monoclinic HfO2 (space group P21/c), interstitial Ru, net spin 2 μB at charge +2 and 1 μB at charge +1 by hybrid DFT (HSE06) (remark: the spin is unsure; the host also self-traps holes; such energies were too low in their lab check) → vertical photoluminescence energy for hole capture at charge +1 1.84 eV, optical ionization energy (vertical) for hole detrapping from charge +2 3.57 eV